DFT results

a single CuInP$_{2}$S$_{6}$-type layer of CuInP$_{2}$Se$_{6}$ (at -4% biaxial strain, relaxed from a polar start, dipole pointing down) was studied in DFT-r2SCAN (remark: the same calculation in r2SCAN+rVV10 missed its lab check), where its height of the mobile cation above the layer's middle equals 1.289 Å.